Computed values

## beta-Si₃N₄ (space group #176), -3% axial strain in the [1-100] direction
vdW-DF-cx results
hole mass (harmonic mean over directions): 0.975 m_e
energy relative to the unstrained cell: 8.739 meV/atom
uniaxial stress, positive in tension: -8.544 GPa

## ZnHgCd₃Se₅ (space group #8)
MACE-MPA-0 (machine-learned potential) results
shear modulus (Hill average): 14.47 GPa
Young's modulus (Hill average): 38.91 GPa
Poisson's ratio (Hill average): 0.345
longitudinal speed of sound in a polycrystal: 3.266 km/s
transverse speed of sound in a polycrystal: 1.590 km/s
elastic Debye temperature: 173.2 K

## InCoAu₂ (space group #156), lattice fixed to that of Au₂AgIn
LDA results
calculated band gap: 0.00 eV

## Cd2SSe (space group I212121), -2% biaxial strain in the (001) plane
HSE06@PBE results
remark: doubtful: the k-mesh, or the interpolation on it, may be too coarse
calculated band gap: 1.60 eV

## AlGaSc₂O₆ (space group #187)
r²SCAN results
hole mass (harmonic mean over directions): 1.201 m_e

## rock-salt BaSe, biaxial ε∥ = -0.75%, (001) plane
r²SCAN+D3(BJ) results
energy relative to the unstrained cell: 1.726 meV/atom
mean in-plane stress, positive in tension: -0.825 GPa

## Bi₂Mg₂Sr (space group #164)
GGA-PBE results
calculated smallest direct gap: 0.415 eV

## ZrAlC2 (space group P4/mmm)
PET-OMAD-S (machine-learned potential) results
bulk modulus: 195 GPa

## Zn₃CaO₄ (space group #12)
rigid-ion Morse (force field) results
remark: without LO-TO splitting
highest zone-center phonon frequency: 687 cm-1

## Hf₃Ge₃N₈ (space group #44)
GGA-PBE results
volume: 12.2 Å³/atom

## Zn₅MgO₆ (space group #156)
rigid-ion Morse (force field) results
bulk modulus: 145 GPa

## Lu3NbO7 (space group Cmmm)
r²SCAN results
density: 8.501 g/cm³
mean distance to the nearest neighbour: 2.073 Å
lattice constant a: 7.274 Å
lattice constant b: 10.40 Å
lattice constant c: 3.768 Å
mean distance from the Lu site to its first shell of neighbours: 2.331 Å